Computed values

According to r2SCAN meta-GGA, C at the Σ5 (001) twist grain boundary in fcc Cu (interstitial, 3.13 solute atoms per nm²) (remark: the solute changed the boundary's structure) has a shortest C-Cu distance of 2.10 Å, a Bader charge of the C solute of -1.07 e and an expansion normal to the boundary, relative to the clean one of 0.09 Å.